Within r2SCAN, Sr2Gd2Ge2O [I4/mmm] is found to have an interband contribution to ε_2 at 0.5 eV of 6.8, an interband contribution to ε_2 at 0.75 eV of 4.6, an interband contribution to ε_2 at 1 eV of 8.4, an interband contribution to ε_2 at 1.25 eV of 11, an interband contribution to ε_2 at 1.5 eV of 13 and an interband contribution to ε_2 at 2 eV of 11.

Within r2SCAN, TiZnSn [Amm2] is found to have an interband contribution to ε_2 at 0.5 eV of 47, an interband contribution to ε_2 at 0.75 eV of 34, an interband contribution to ε_2 at 1 eV of 28, an interband contribution to ε_2 at 1.25 eV of 26, an interband contribution to ε_2 at 1.5 eV of 23 and an interband contribution to ε_2 at 2 eV of 21.

SrAg3Ga [I4mm] was studied in r2SCAN, where its interband contribution to ε_2 at 0.5 eV equals 72, its interband contribution to ε_2 at 0.75 eV equals 48, its interband contribution to ε_2 at 1 eV equals 32, its interband contribution to ε_2 at 1.25 eV equals 21, its interband contribution to ε_2 at 1.5 eV equals 20 and its interband contribution to ε_2 at 2 eV equals 11.

Within r2SCAN, HfTiAuIn [P4mm] is found to have an interband contribution to ε_2 at 0.5 eV of 66, an interband contribution to ε_2 at 0.75 eV of 39, an interband contribution to ε_2 at 1 eV of 36, an interband contribution to ε_2 at 1.25 eV of 26, an interband contribution to ε_2 at 1.5 eV of 18 and an interband contribution to ε_2 at 2 eV of 15.

Within r2SCAN+rVV10, Ca2InBiSb [P21/m] is found to have an interband contribution to ε_2 at 0.5 eV of 35, an interband contribution to ε_2 at 0.75 eV of 20, an interband contribution to ε_2 at 1 eV of 12, an interband contribution to ε_2 at 1.25 eV of 8.9, an interband contribution to ε_2 at 1.5 eV of 7.4 and an interband contribution to ε_2 at 2 eV of 8.6.

Within r2SCAN, Sc3Zn11 [Immm] is found to have an interband contribution to ε_2 at 0.5 eV of 85, an interband contribution to ε_2 at 0.75 eV of 56, an interband contribution to ε_2 at 1 eV of 48, an interband contribution to ε_2 at 1.25 eV of 35, an interband contribution to ε_2 at 1.5 eV of 21 and an interband contribution to ε_2 at 2 eV of 15.

Within r2SCAN, CaLaCu2 [P63/mmc] is found to have an interband contribution to ε_2 at 0.5 eV of 40, an interband contribution to ε_2 at 0.75 eV of 23, an interband contribution to ε_2 at 1 eV of 28, an interband contribution to ε_2 at 1.25 eV of 26, an interband contribution to ε_2 at 1.5 eV of 24 and an interband contribution to ε_2 at 2 eV of 11.

TiRh4Ga3 [P4/mmm] was studied in r2SCAN, where its interband contribution to ε_2 at 3 eV equals 20 and its interband contribution to ε_2 at 5 eV equals 9.3.

Within r2SCAN, V2ZnGa [P4/mmm] is found to have an interband contribution to ε_2 at 0.5 eV of 20, an interband contribution to ε_2 at 0.75 eV of 15, an interband contribution to ε_2 at 1 eV of 12, an interband contribution to ε_2 at 1.25 eV of 13, an interband contribution to ε_2 at 1.5 eV of 18 and an interband contribution to ε_2 at 2 eV of 24.

Within r2SCAN, Ag6Ga [R-3m] is found to have an interband contribution to ε_2 at 0.5 eV of 77, an interband contribution to ε_2 at 0.75 eV of 33, an interband contribution to ε_2 at 1 eV of 16, an interband contribution to ε_2 at 1.25 eV of 12, an interband contribution to ε_2 at 1.5 eV of 7.4 and an interband contribution to ε_2 at 2 eV of 3.7.

Y2PtSi [P21/m] was studied in r2SCAN, where its interband contribution to ε_2 at 0.5 eV equals 26, its interband contribution to ε_2 at 0.75 eV equals 24, its interband contribution to ε_2 at 1 eV equals 31, its interband contribution to ε_2 at 1.25 eV equals 34, its interband contribution to ε_2 at 1.5 eV equals 25 and its interband contribution to ε_2 at 2 eV equals 18.

Within r2SCAN+U, Pu2Br4F [R-3m] is found to have an interband contribution to ε_2 at 3 eV of 1.5 and an interband contribution to ε_2 at 5 eV of 0.96.

Ni3Al2 [P63/mmc] was studied in r2SCAN, where its interband contribution to ε_2 at 0.5 eV equals 141, its interband contribution to ε_2 at 0.75 eV equals 67, its interband contribution to ε_2 at 1 eV equals 45, its interband contribution to ε_2 at 1.25 eV equals 40, its interband contribution to ε_2 at 1.5 eV equals 34 and its interband contribution to ε_2 at 2 eV equals 19.

Zr9Ta4Pt [P63/mmc] was studied in r2SCAN, where its interband contribution to ε_2 at 3 eV equals 17 and its interband contribution to ε_2 at 5 eV equals 9.5.

Within r2SCAN, Ir3Te4S2 [C2/m] is found to have an interband contribution to ε_2 at 0.5 eV of 0.28, an interband contribution to ε_2 at 0.75 eV of 11, an interband contribution to ε_2 at 1 eV of 20, an interband contribution to ε_2 at 1.25 eV of 15, an interband contribution to ε_2 at 1.5 eV of 13 and an interband contribution to ε_2 at 2 eV of 15.

MgCo8 [I4/mmm] was studied in r2SCAN, where its interband contribution to ε_2 at 0.5 eV equals 128, its interband contribution to ε_2 at 0.75 eV equals 57, its interband contribution to ε_2 at 1 eV equals 37, its interband contribution to ε_2 at 1.25 eV equals 26, its interband contribution to ε_2 at 1.5 eV equals 25 and its interband contribution to ε_2 at 2 eV equals 23.

Rh5Ga4Sn [P4/mmm] was studied in r2SCAN, where its interband contribution to ε_2 at 0.5 eV equals 60, its interband contribution to ε_2 at 0.75 eV equals 38, its interband contribution to ε_2 at 1 eV equals 27, its interband contribution to ε_2 at 1.25 eV equals 25, its interband contribution to ε_2 at 1.5 eV equals 19 and its interband contribution to ε_2 at 2 eV equals 15.

Within r2SCAN, NbMo4 [C2/m] is found to have an interband contribution to ε_2 at 3 eV of 22 and an interband contribution to ε_2 at 5 eV of 20.

B2 CoAl [Pm-3m] was studied in r2SCAN, where its interband contribution to ε_2 at 0.5 eV equals 23, its interband contribution to ε_2 at 0.75 eV equals 23, its interband contribution to ε_2 at 1 eV equals 22, its interband contribution to ε_2 at 1.25 eV equals 22, its interband contribution to ε_2 at 1.5 eV equals 18 and its interband contribution to ε_2 at 2 eV equals 18.

A15 V3Si [Pm-3n] was studied in r2SCAN, where its interband contribution to ε_2 at 0.5 eV equals 83, its interband contribution to ε_2 at 0.75 eV equals 41, its interband contribution to ε_2 at 1 eV equals 44, its interband contribution to ε_2 at 1.25 eV equals 45, its interband contribution to ε_2 at 1.5 eV equals 34 and its interband contribution to ε_2 at 2 eV equals 31.

Ti3CN2 [Immm] was studied in r2SCAN, where its interband contribution to ε_2 at 3 eV equals 7.6 and its interband contribution to ε_2 at 5 eV equals 10.

Within r2SCAN, ScRh2IrB [P4/mmm] is found to have an interband contribution to ε_2 at 3 eV of 20 and an interband contribution to ε_2 at 5 eV of 10.

ScCu3Zn2 [P63/mmc] was studied in r2SCAN, where its interband contribution to ε_2 at 0.5 eV equals 89, its interband contribution to ε_2 at 0.75 eV equals 61, its interband contribution to ε_2 at 1 eV equals 35, its interband contribution to ε_2 at 1.25 eV equals 21, its interband contribution to ε_2 at 1.5 eV equals 16 and its interband contribution to ε_2 at 2 eV equals 12.

Ru2ZnSi [Fm-3m] was studied in r2SCAN, where its interband contribution to ε_2 at 0.5 eV equals 56, its interband contribution to ε_2 at 0.75 eV equals 29, its interband contribution to ε_2 at 1 eV equals 15, its interband contribution to ε_2 at 1.25 eV equals 6.4, its interband contribution to ε_2 at 1.5 eV equals 3.4 and its interband contribution to ε_2 at 2 eV equals 3.6.